Simulation summary

tetragonal Ti$_2$RuAu(110) slab [P4/mmm], film thickness 8.6 Å / r2SCAN+SOC / surface energy per unit area 1.82 J m⁻²